Calculated properties

Within r2SCAN meta-GGA, AcPdRuO₆ (space group P3̄1c) is found to have a V_zz at the O nucleus of -8.36 ×10²¹ V/m², an O-site field-gradient asymmetry parameter of 0.93, an absolute value of eQV_zz/h at the oxygen nucleus of 5.17 MHz and a highest O NQR frequency of 1.38 MHz.